Calculated properties

Calculations on Si-site Zn impurity at the 90-degree Shockley partial dislocation in Si (Fd3̄m) (Burgers vector 1/6⟨112⟩, line along ⟨110⟩, glide plane (111), core structure: glide set, with the double-period reconstruction, one defect per 15.4 Å of line) with HSE06 on r2SCAN geometries (remark: the same calculation in r2SCAN missed its lab check) yield a binding energy to the dislocation (positive if they attract, Fermi level at mid-gap, charge 0 at the core and -1 in the bulk) of 0.87 eV, a binding energy to the dislocation (positive if they attract, charge 0) of 1.22 eV, a binding energy to the dislocation (positive if they attract, charge -1) of 0.82 eV and a binding energy to the dislocation (positive if they attract, charge -2) of 0.67 eV. With HSE06, we obtain for the complex formed by a tantalum-on-zirconium substitution and a calcium-on-zirconium substitution in monoclinic O₂Zr (charge -2, spin 1/2, about C1 symmetry, nucleus: O with 3 Zr at 2.10 to 2.31 Å and 1 Ta at 2.24 Å, 2.24 Å from the atom with the most spin) a principal ¹⁷O hyperfine value (smallest in size) of 2.78 MHz, a principal ¹⁷O hyperfine value (middle in size) of 4.76 MHz, a principal ¹⁷O hyperfine value (largest in size) of -7.45 MHz and a core-polarization part of the isotropic ¹⁷O hyperfine coupling of 1.41 MHz. With HSE06, we obtain for tetragonal P42/nmc HfO₂ with Li substituting 6.25% of the cation sites and charge-compensating vacancies on 4.69% of the O sites (zero stress, one Hf₃₀Li₂O₆₁ special quasirandom structure (SQS)) (remark: the same calculation in r2SCAN+rVV10 missed its lab check; the tetragonal cell is distorted, and is tetragonal only on average) a mean static permittivity (at fixed strain) of 28.1, a lowest principal static permittivity (at fixed strain) of 22.2, a middle principal static permittivity (at fixed strain) of 29.3 and a highest principal static permittivity (at fixed strain) of 32.9. Calculations on TS3 of the aqueous Si(OH)₃-NHSiH₃ + OH⁻ reaction (Si–N cleavage, cluster model of SiN_x) (2 further explicit waters, etchant at 1 mol/L, associative path; at this point: Si-N breaks and H transfer) with B3LYP-D4/C-PCM yield a Si-N distance (bond to the leaving group) of 2.156 Å and a magnitude of the imaginary frequency of 781 cm-1. Calculations on the complex formed by a scandium-on-hafnium substitution and a nitrogen-on-oxygen substitution in baddeleyite-type HfO₂ (charge +1, spin 1/2, on the O site with 3 Hf at a mean 2.08 Å, about C1 symmetry, nucleus: Sc with 6 O at 2.05 to 2.26 Å and 1 N at 2.13 Å, part of the defect, 2.13 Å from the atom with the most spin) with PBEsol on HSE06 geometries (remark: transition-metal guests' couplings missed their lab check) yield an isotropic ⁴⁵Sc hyperfine coupling a of -3.56 MHz and an axial ⁴⁵Sc hyperfine coupling b (A∥ = a + 2b) of 1.61 MHz. With r2SCAN+rVV10//rev-vdW-DF2, we obtain for the reaction AlH(hfac)* → Al(hfac)* + H* on Al/Cu-terminated θ-CuAl2(101) (hfac: hexafluoroacetylacetonate) (remark: this method puts whole depositions too far uphill) a reaction energy (each species adsorbed separately) of -0.03 eV. With PBEsol on r2SCAN geometries, we obtain for an Na atom inserted into amorphous W₆₄B₂₀N₁₆ (starting positions at the largest voids, after relaxation, mean over sites) (remark: the same calculation in r2SCAN missed its lab check; a learned potential made the glass; single hops understate the barrier to diffusion) a barrier of the easiest single hop of 1.59 eV and a solution energy at the easiest hop's saddle (against bulk Na) of 4.27 eV. With HSE06, we obtain for the complex formed by a beryllium-on-gallium substitution and a beryllium-on-gallium substitution in wurtzite GaN (charge -1, spin 1/2, about Cs symmetry, nucleus: Be with 3 N at 1.70 to 1.72 Å, part of the defect, 2.71 Å from the atom with the most spin) an isotropic ⁹Be hyperfine coupling a of 1.29 MHz, an axial ⁹Be hyperfine coupling b (A∥ = a + 2b) of -0.61 MHz, a quadrupole coupling eQVzz/h of ⁹Be of 2.13 MHz, a field-gradient asymmetry η of 0.04, a net spin on the atom (in its Voronoi cell) of 0.011 electrons and a net s spin on the atom (in its PAW sphere) of -0.001 electrons. Calculations on the reaction Y(CH3)* + F* + Al(CH3)3(g) → Y(CH3)2* + AlF(CH3)2(g) at the added Y atom (originally bonded to 6 F) on YF₃(010) with an extra YF₃ formula unit (in-plane supercell area: 1.66 nm2) with HSE06-D3(BJ)//r2SCAN+rVV10 (remark: not checked against measurements) yield a reaction energy of the ligand's uptake of 0.86 eV. With TASK, we obtain for an Al vacancy near the interface of SiO₂ on polar Al₀.₂₅Ga₀.₇₅N surfaces (0.6 Å into the Al0.25Ga0.75N from interface 1, the metal face, (0001), of Al0.25Ga0.75N against SiO2, at a site bonded to 3 N + 1 O) (remark: one site in one model; includes a wider rearrangement of the stack; the same calculation in HSE06 missed its lab check) a transition level above valence band of Al0.25Ga0.75N (+2/-1) of 1.08 eV. Calculations on GaN:Be,Zr (8.33 and 8.33 cat%, respectively), layered hexagonal structure with the layers fixed flat (zero stress, one Ga₄₀Be₄Zr₄N₄₈ special quasirandom structure (SQS)) with LDA (remark: not checked against measurements) yield a lattice constant a of 3.276 Å and a lattice constant c of 4.711 Å. With PBEsol, we obtain for interstitial O at the coincidence interface of Si-terminated CoSi2(111) with β-Si3N4(0001) (areal solute density 1/0.49 nm⁻², commensurate 4:1 surface cells, θ = 0°, ε(Si₃N₄) = -1.2%, -1.2%) (remark: the same calculation in r2SCAN missed its lab check; an idealized interface, with no sites tried inside the Si3N4; depends on the coverage, as the cell is narrow; the fracture surfaces are metastable; includes a transfer of charge that parted faces wouldn't have) a Rice-Wang change in the work of separation per solute atom (negative if embrittling) (solute on the Si3N4 fracture surface) of 1.75 eV.